| Compound | Method | Remark | Sc height above the topmost atoms of the clean surface [angstrom] | off-center displacement of Sc [angstrom] | Nearest Sc–Ir separation [angstrom] | Sc Bader charge [e] | Δr_max (host atoms) [angstrom] |
|---|---|---|---|---|---|---|---|
| Sc in place of one Ir atom 1.8 Å below the Ir(100) surface | rev-vdW-DF2 | the real surface reconstructs, unlike this one | -1.80 | 0.03 | 2.66 | 1.46 | 0.04 |